Task: estimate the AM05 result for ZrWCoSi₂ (space group I-4m2, tetragonal) (under biaxial strain of +3% in the (110) plane).
Answer: density of states within about 0.2 eV of the Fermi energy 0.905 states/eV per atom, near-EF spin polarization -31.36 %, largest atomic spin magnetic moment 0.940 Bohr magnetons, energy relative to the unstrained structure 28.30 meV/atom and average in-plane stress (tensile positive) 9.873 GPa

Task: estimate the r²SCAN+rVV10 result for Ni₂In (space group Fd-3m, cubic) (same cell size and shape as Cu₂In).
Answer: density of states within about 0.2 eV of the Fermi energy 1.155 states/eV per atom, near-EF spin polarization -54.90 % and largest atomic spin magnetic moment 0.319 Bohr magnetons

Task: estimate the r²SCAN+rVV10 result for Mo₂PtS₆ (space group C2/m, monoclinic) (same cell size and shape as Sn₂PtS₆).
Answer: density of states within about 0.2 eV of the Fermi energy 0.369 states/eV per atom

Task: estimate the TPSS result for LaCo₂Ga (space group R-3m, rhombohedral).
Answer: density of states within about 0.2 eV of the Fermi energy 1.379 states/eV per atom, average band velocity magnitude at EF 2.209 10⁵ m/s, near-EF spin polarization -38.03 % and largest atomic spin magnetic moment 1.196 Bohr magnetons

Q: What does WC give for InGaPSb (space group R3m, rhombohedral) (same cell size and shape as InGaAsSb)?
A: The density of states within about 0.2 eV of the Fermi energy is 0.143 states/eV per atom.

Task: estimate the MS0 result for Ge3Pb3C2 (space group Cm).
Answer: density of states within about 0.2 eV of the Fermi energy 0.294 states/eV per atom

Task: estimate the HSE06 result for ZnSn2 (space group C2/m) (remark: doubtful: the k-mesh, or the interpolation on it, may be too coarse).
Answer: density of states within about 0.2 eV of the Fermi energy 0.364 states/eV per atom and average band velocity magnitude at EF 13.88 10⁵ m/s

Q: What does PBEsol give for V5Fe (space group P4/mmm) (on the lattice of Ta5Fe) (remark: doubtful)?
A: The density of states within about 0.2 eV of the Fermi energy is 1.413 states/eV per atom, the near-EF spin polarization is -6.75 % and the largest atomic spin magnetic moment is 2.257 Bohr magnetons.

Q: What does vdW-DF-cx give for Cd5Cu (space group Pmmm) (on the lattice of Ag5Cu)?
A: The density of states within about 0.2 eV of the Fermi energy is 0.297 states/eV per atom.

Q: What does WC give for VRuAgAu (space group Pmmm, orthorhombic) (remark: doubtful)?
A: The density of states within about 0.2 eV of the Fermi energy is 0.637 states/eV per atom, the average band velocity magnitude at EF is 2.710 10⁵ m/s, the near-EF spin polarization is 79.47 % and the largest atomic spin magnetic moment is 1.547 Bohr magnetons.

Task: estimate the SOGGA result for V₅Pb (space group Cmmm, orthorhombic).
Answer: density of states within about 0.2 eV of the Fermi energy 0.913 states/eV per atom

Task: estimate the optPBE-vdW result for ZrTiPd (space group P4/nmm).
Answer: density of states within about 0.2 eV of the Fermi energy 0.889 states/eV per atom, Voigt–Reuss–Hill shear modulus 46.80 GPa, Hill Young's modulus EH 125.3 GPa, c11 191.1 GPa, c12 84.30 GPa and c13 115.4 GPa